[PBEsol] ordered Al₀.₅Ga₀.₅B₂ (Immm): density of states within about 0.2 eV of the Fermi energy = 0.135 states/eV per atom
[LDA] Pt₂TiS₂Se₄ (P3̄m1): density of states within about 0.2 eV of the Fermi energy = 0.259 states/eV per atom
[PBEsol+SOC] Ga₂Al₄IrCe (P4/mmm), at 6 GPa: density of states within about 0.2 eV of the Fermi energy = 1.110 states/eV per atom
[LDA] ordered GeS₁.₅Te₀.₅, 2D sheet, under an in-plane biaxial strain of +0.8%: density of states within about 0.2 eV of the Fermi energy = 0.246 states/eV per atom